Compound & Symmetry & System & Functional & Remark & Result \\
\hline
t-ZrO$_{2}$:Gd (P42/nmc) with 12.5% Gd on the cation sublattice and 3.12% charge-compensating V_O on the O sublattice & - & film constrained in plane to the (001) net of the polar phase, biaxially strained by +2%, own lowest-energy orientation, alloy modeled by one Zr$_{28}$Gd$_{4}$O$_{62}$ SQS & LDA & the same calculation in r2SCAN+rVV10 missed its lab check; the tetragonal cell is distorted, and is tetragonal only on average & average clamped static dielectric constant 26.6; strain-clamped static relative permittivity normal to the film, fourfold axis perpendicular to the film normal 29.1; minimum principal static dielectric constant (clamped, constant strain) 21.3; intermediate principal component of the static permittivity tensor (clamped) 27.5; maximum principal static dielectric constant, strain-clamped 31.1 \\
wurtzite GaN & P6$_{3}$mc & K dopant on a Ga site (K$_\text{Ga}$), charge 0, spin 1, about Cs symmetry, nucleus: N with 4 Ga at 1.92 to 1.96 Å, 2.84 Å from the atom with the most spin, mean of 2 alike & HSE06 & - & smallest-magnitude principal value of the ¹⁴N hyperfine tensor 0.96 MHz; ¹⁴N principal hyperfine coupling constant (middle by magnitude) 0.96 MHz; largest-magnitude principal component of the nitrogen-14 hyperfine interaction 4.61 MHz; core polarisation term of the ¹⁴N isotropic HFCC -1.14 MHz \\
HfZrO4 & P21 & Rh on Hf's site, an ordered alloy & r²SCAN & the spin is unsure & unpaired-electron count n$_{unp}$ at a net charge of +3 2; unpaired-electron count n$_{unp}$ at a net charge of +2 3; unpaired-electron count n$_{unp}$ at a net charge of +1 2; unpaired-electron count n$_{unp}$ at a net charge of 0 1; unpaired-electron count n$_{unp}$ at a net charge of -1 0.0; unpaired-electron count n$_{unp}$ at a net charge of -2 1 \\
CMo$_{2}$ & Pbcn & La diffusion via vacancies, on the Mo site, paired with a V_Mo, axes a < c < b & PBEsol on r²SCAN geometries & not checked against measurements; activation energies built on it missed their lab check & energy barrier for migration parallel to [20$\bar{1}$] 4.92 eV; upper-bound activation energy for migration in three dimensions 5.07 eV; highest transition-state energy among the impurity hops, referenced to the ground-state impurity–vacancy complex 3.97 eV \\
C & Fd$\bar{3}$m & substitutional Pt dopant (Pt$_\text{C}$), charge -2, spin 1, about C3v symmetry, nucleus: C with 4 C at 1.48 to 1.56 Å and 1 Pt at 2.52 Å, 2.52 Å from the atom with the most spin, mean of 3 alike & PBEsol on HSE06 geometries & the ground state is unsure & isotropic ¹³C hyperfine coupling constant 5.97 MHz; anisotropic ¹³C HFC A$_{aniso}$ (A∥ = A$_{iso}$ + 2A_aniso) 0.50 MHz; site spin magnetisation (Voronoi-cell integration) 0.020 electrons \\
rock-salt ZrN & Fm-3m & Pd on Zr's site & r²SCAN & not checked against measurements & relaxation volume 2.6 Å3; minimum dE_f/dε over defect orientations for biaxial tensile strain in the (001) plane -89 meV/%; (dE_f/dε_∥)_max over orientations, (001) biaxial strain, tension positive -56 meV/%; minimum ∂E$_{form}$/∂ε over orientations, uniaxial tension along [100] with lateral relaxation -37 meV/%; strain derivative of the defect formation energy for uniaxial stress along [100] (tensile strain positive), maximum over defect orientations -9 meV/% \\
gas-phase adduct of Hf(CH$_{3}$O)I$_{3}$ with CH$_{3}$OH preceding protonolysis to Hf(CH$_{3}$O)$_{2}$I$_{2}$ and HI & - & spin multiplicity 1 & ωB97X-D3(BJ) & - & r(H–I) for the bond made in the reaction 2.81 Å; Mayer bond order of the new H–I bond made by the reaction 0.03 \\
amorphous oxide with a metal composition of In:Ga:Zn = 1:2:1 & - & O atom (bonded to 1 In and 2 Ga; 1.92 Å from the defect) at interstitial H (charge -1; as a hydroxyl; nearest metals Ga at 2.3 Å, Ga at 2.4 Å, In at 2.5 Å, Ga at 2.6 Å and In at 2.9 Å) & r²SCAN & such values missed their lab check; a learned potential made the glass; metals trap two of the electrons, and in HSE06 such forms are almost never as stable as charge +1; includes a lasting rearrangement of the glass & ¹⁷O quadrupole coupling constant (C_Q) 5.31 MHz; EFG asymmetry parameter η 0.60 \\
clean (110) face of TiO$_{2}$ in the rutile structure & - & surface O atom (bonded to H and 2 Ti; donating an H bond to S; level with the adsorbate-free surface's top heavy atom) beside the adsorbed product of the step H2S → SH* + H* (H2S dissociates at a bond to H), surface coverage 0.87 nm⁻² & r²SCAN ΔSCF on r²SCAN+rVV10 geometries & its lab check passed, but had no case like this; the product may have lower forms & O 1s core ionization energy (relative to the vacuum level of the surface with no adsorbate, calibrated using one experimental peak) 536.90 eV; O 1s core-level shift with respect to the substrate line 0.84 eV; O 1s core-level shift excluding final-state screening, relative to the same line of the substrate -0.15 eV; O 1s final-state shift vs. the substrate line 0.99 eV \\
the reaction RuF5* → RuF4* + F* on Al-terminated RuAl(100) precovered with 2.8 CH3CH(CH2)CH3 per nm² & - & 1.07 nm² cell & rev-vdW-DF2 & this method missed its lab check on clean surfaces' barriers; it may split as it lands & barrier height from the adsorbed reactant to the transition state 0.69 eV \\
clean c-TaN(100) with a distorted structure & - & intact adsorbed C2H4, surface coverage 0.65 nm⁻² & r²SCAN on r²SCAN+rVV10 geometries & the thin slab distorts; the surface is metastable, as it has a lower form & electron work function (EWF) with adsorbate 3.52 eV \\
S$_{3}$SeZn$_{4}$ & P$\bar{4}$3m & C dopant on a S site (C$_\text{S}$), ordered phase of the alloy & r²SCAN & - & shortest C–S separation, defect charge +3 1.77 Å; off-center distance of the C dopant, charge state +3 2.34 Å; shortest C–Zn separation, defect charge 0 2.06 Å; off-center distance of the C dopant, charge state 0 0.01 Å; shortest C–Zn separation, defect charge -1 2.00 Å; off-center distance of the C dopant, charge state -1 0.02 Å \\